DFT results

AuY6Se2S3 (C2/m) by r²SCAN → n(Y 4d) per atom summed over filled states 2.2, n(Au 5d) per atom summed over filled states 9.5, DOS-weighted average of E − EF over occupied Au 5d states -5.40 eV, n(Se 4p) per atom summed over filled states 4.6, DOS-weighted average of E − EF over occupied Se 4p states -4.83 eV, n(S 3p) per atom summed over filled states 4.7
Sc6InGa5 (Immm) by r²SCAN → nearest-neighbour Sc–Ga distance 2.88 Å, nearest-neighbour Sc–In distance 2.97 Å
Au2Mg3Ge (P4/mmm) by r²SCAN → Fermi-level DOS including spin-orbit effects 0.30 per eV per atom
Pt2CuZn4 (P21/c) by r²SCAN → bare conduction-electron plasma energy Ep 6.06 eV, smallest eigenvalue of the unscreened plasma frequency tensor 4.63 eV, lowest plasmon energy ħω_pl 14.75 eV, localized surface plasmon resonance quality factor −ε1/ε2 at 633 nm 0.62, solar absorptance of an opaque sample 33 %, visible transmittance T_vis at a film thickness of 10 nm 32 %